Computed values

InAl4P3Se3 (space group No. 25) by DFT-PBEsol → V/N 23.3 Å^3/atom
Mg5S4Se (space group No. 139) by PET-OMAD-S (machine-learned potential) (remark: without LO-TO splitting) → highest phonon wavenumber at q = 0 (without LO–TO splitting) 338 cm^-1
Ni5Ta (space group No. 65), (001) biaxial strain, ε = -0.75% by r2SCAN+rVV10 → calculated E_gap 0.00 eV
antifluorite magnesium methanide by SevenNet-0+D3(BJ) (machine-learned potential) → lowest Γ-point phonon frequency excluding acoustic modes (imaginary reported as negative) 353.9 cm^-1
CdSnS2 (space group P4/mmm) by HSEsol (remark: without LO-TO splitting) → highest phonon wavenumber at q = 0 (without LO–TO splitting) 194 cm^-1
Al3CuP2S2 (space group No. 115) by DFT-r2SCAN (remark: doubtful) → conduction-band effective mass 0.41 m₀
NbLaBa2O6 (space group No. 148), (0001) biaxial strain, ε = -1.6% by DFT-r2SCAN → strain perpendicular to the (0001) plane 1.880 %
SnZrCa2N4 (space group No. 10) by DFT-PBEsol (remark: doubtful) → average ε∞ 8.826, zero-frequency electronic refractive index (directional average) 2.971
SnGe (space group No. 216), P = 0.5 GPa by DFT-PBEsol → V/N 28.3 Å^3/atom
GaIn2N3 (space group No. 44) by DFT-r2SCAN → formation energy -0.24 eV per atom
Ni2Ti (space group No. 227), +1.6% strain along [001], no Poisson relaxation by DFT (LDA) → D(E) averaged from about 0.2 eV below to about 0.2 eV above EF 1.346 states/eV per atom, strain-induced change in total energy 3.095 meV per atom, uniaxial normal stress (compression negative) 5.053 GPa
Zr2Zn3Ga (space group Pmm2) by MACE-MPA-0 (machine-learned potential) → V/N 17.4 Å^3/atom
Te5Se3O16 (space group No. 6) by rVV10 → formation energy -0.96 eV per atom
In2IrLa (space group No. 63) by SCAN (remark: doubtful: it includes the strain energy of another functional's geometry) → formation energy -0.73 eV per atom
ZnScY2 (space group No. 99) by HSEsol → calculated E_gap 0.00 eV
MoGe2C3 (space group No. 156) by OFR2 → formation energy 0.46 eV per atom
TaMoSe2Te2 (space group P3m1) by r2SCAN+rVV10 → lowest Γ-point phonon frequency excluding acoustic modes (imaginary reported as negative) 19.96 cm^-1
PtGe (platinum monogermanide) (space group No. 129) by optB88-vdW → D(E) averaged from about 0.2 eV below to about 0.2 eV above EF 0.203 states/eV per atom
MnCuYGe2 (space group No. 119), under uniaxial strain of +1.5% in the [110] direction by HISS → D(E) averaged from about 0.2 eV below to about 0.2 eV above EF 0.306 states/eV per atom, spin polarisation near the Fermi level -49.73 %, max. atomic spin moment ms 4.224 Bohr magnetons, strain-induced change in total energy 1.570 meV per atom, uniaxial normal stress (compression negative) 1.857 GPa
LaZnAl (space group Imm2) by DFT (LDA) → V/N 21.6 Å^3/atom
Tl2CuAgS4 (space group No. 121) by DFT-r2SCAN → lowest Γ-point phonon frequency excluding acoustic modes (imaginary reported as negative) 40.77 cm^-1
Al2Pt2VTa (space group No. 115) by DFT-r2SCAN (remark: doubtful: the gap is so narrow that the bands may be inverted) → direction-averaged hole mass mh (harmonic mean) 0.212 m₀
RhYSi (space group No. 129) by SevenNet-0 (machine-learned potential) → bulk modulus K 97 GPa
rock-salt TaC (space group Fm-3m), -0.5% biaxial strain in the (110) plane by PET-OMat-S (machine-learned potential) → lowest Γ-point phonon frequency excluding acoustic modes (imaginary reported as negative) 517.3 cm^-1